{"compound": "Hg3PI3", "space_group": "Pm", "method": "r2SCAN meta-GGA", "harmonic mean of the directional hole effective masses [m_e]": 0.236}
{"compound": "Li6S2Se", "space_group": "I4/mmm", "method": "DFT (PBEsol)", "harmonic mean of the directional hole effective masses [m_e]": 0.693, "Hill shear modulus [GPa]": 31.00, "Young's modulus (Voigt–Reuss–Hill average) [GPa]": 73.80, "elastic stiffness c11 [GPa]": 81.47, "elastic stiffness c12 [GPa]": 17.79}
{"compound": "MgB2Se3S", "space_group": "Cm", "method": "DFT (PBEsol)", "harmonic mean of the directional hole effective masses [m_e]": 0.499, "Hill shear modulus [GPa]": 22.07, "Young's modulus (Voigt–Reuss–Hill average) [GPa]": 54.90, "frequency of the highest optical mode at Γ in the computed cell [cm-1]": 734.7, "mixing enthalpy with respect to I4/m MgB2S4 and I4/m MgB2Se4 [meV atom⁻¹]": 2.523, "Poisson's ratio νH in the Hill approximation": 0.244}
{"compound": "Sc2PbZrO6", "space_group": "R3", "method": "r2SCAN meta-GGA", "harmonic mean of the directional hole effective masses [m_e]": 6.532}
{"compound": "Al2Se5", "space_group": "I4/m", "method": "r2SCAN meta-GGA", "harmonic mean of the directional hole effective masses [m_e]": 0.843}
{"compound": "Mg2CuAlSe4", "space_group": "I-42m", "method": "DFT (PBEsol)", "harmonic mean of the directional hole effective masses [m_e]": 0.597, "Hill shear modulus [GPa]": 19.60, "Young's modulus (Voigt–Reuss–Hill average) [GPa]": 52.86, "elastic stiffness c11 [GPa]": 72.90, "elastic stiffness c12 [GPa]": 50.17}
{"compound": "Sc3InGa2N6", "space_group": "P3m1", "method": "TASK", "harmonic mean of the directional hole effective masses [m_e]": 0.532}
{"compound": "LaH2Br", "space_group": "R-3m", "method": "r²SCAN+rVV10", "harmonic mean of the directional hole effective masses [m_e]": 0.566}
{"compound": "CuAlSTe", "space_group": "I2_12_12_1", "method": "DFT-LDA", "harmonic mean of the directional hole effective masses [m_e]": 0.311}
{"compound": "Rb2SrCd2O4", "space_group": "C2/m", "method": "r2SCAN meta-GGA", "remark": "doubtful", "harmonic mean of the directional hole effective masses [m_e]": 1.730}
{"compound": "Mg2Si2GeO8", "space_group": "C2", "method": "r2SCAN meta-GGA", "harmonic mean of the directional hole effective masses [m_e]": 2.842}
{"compound": "NaYIn2Br6", "space_group": "R3", "method": "mTASK", "remark": "doubtful", "harmonic mean of the directional hole effective masses [m_e]": 4.125}
{"compound": "Al2NP", "space_group": "Cm", "method": "r2SCAN meta-GGA", "remark": "doubtful", "harmonic mean of the directional hole effective masses [m_e]": 0.479}
{"compound": "YInCO", "space_group": "P6_3mc", "method": "MS-B86bl", "harmonic mean of the directional hole effective masses [m_e]": 0.512}
{"compound": "RbBaAs", "space_group": "P6_3/mmc", "method": "DFT-LDA", "harmonic mean of the directional hole effective masses [m_e]": 0.150}
{"compound": "PbSn2ZnSe3S", "space_group": "Cm", "method": "r2SCAN meta-GGA", "harmonic mean of the directional hole effective masses [m_e]": 0.418, "frequency of the highest optical mode at Γ in the computed cell [cm-1]": 247.0, "mixing enthalpy with respect to Cm PbSn2ZnS4 and Cm PbSn2ZnSe4 [meV atom⁻¹]": 7.237}
{"compound": "MgBe3O4", "space_group": "Cm", "method": "DFT-LDA", "remark": "doubtful", "harmonic mean of the directional hole effective masses [m_e]": 1.660}
{"compound": "LiBeP", "space_group": "P4/nmm", "system": "+0.75% uniaxial strain along [001]", "method": "LDA (VWN)", "harmonic mean of the directional hole effective masses [m_e]": 0.355}
{"compound": "KNaSe", "space_group": "P4/nmm", "method": "GAM", "remark": "doubtful", "harmonic mean of the directional hole effective masses [m_e]": 0.881}
{"compound": "Rb2HfCl2I4", "space_group": "C2/m", "method": "vdW-DF-cx", "harmonic mean of the directional hole effective masses [m_e]": 1.225}
{"compound": "ordered SiSe1.5S0.5", "space_group": "P2_1", "method": "DFT-LDA", "harmonic mean of the directional hole effective masses [m_e]": 1.018, "frequency of the highest optical mode at Γ in the computed cell [cm-1]": 525.4, "mixing enthalpy with respect to P21/c SiS2 and P21/c SiSe2 [meV atom⁻¹]": 1.229}
{"compound": "YPdAs", "space_group": "F-43m", "method": "DFT (PBEsol)", "harmonic mean of the directional hole effective masses [m_e]": 0.103, "Hill shear modulus [GPa]": 40.18, "Young's modulus (Voigt–Reuss–Hill average) [GPa]": 107.1, "elastic stiffness c11 [GPa]": 149.5, "elastic stiffness c12 [GPa]": 84.82}
{"compound": "Li2ZnGeS2Se2", "space_group": "C2", "method": "DFT-LDA", "remark": "doubtful", "harmonic mean of the directional hole effective masses [m_e]": 0.548}
{"compound": "LaBiO2Te", "space_group": "I4mm", "method": "DFT (PBEsol)", "harmonic mean of the directional hole effective masses [m_e]": 0.540, "Hill shear modulus [GPa]": 33.60, "Young's modulus (Voigt–Reuss–Hill average) [GPa]": 87.49, "elastic stiffness c11 [GPa]": 152.1, "elastic stiffness c12 [GPa]": 51.91}